Calculated properties

At the r2SCAN with half a core hole level, an O atom (neighbours Ga at 1.81 Å (which has 4 O), In at 2.12 Å (6 O), In at 2.32 Å (6 O)) in InGaZnO4 in the amorphous state (defect-free quenched configuration #5, spectral broadening 1 eV, measured ZnO peak used as the energy calibration standard) (remark: such values missed their lab check; a learned potential made the glass) shows an onset of the O K-edge absorption (where the cross-section reaches 0.25 Mb) of 531.47 eV, a centroid of the O K-edge absorption (over 528 to 548 eV) of 538.87 eV, a peak energy of the O K-edge absorption (1st of 3 peaks) of 534.7 eV, a peak energy of the O K-edge absorption (2nd of 3 peaks) of 537.9 eV and a peak energy of the O K-edge absorption (3rd of 3 peaks) of 544.6 eV.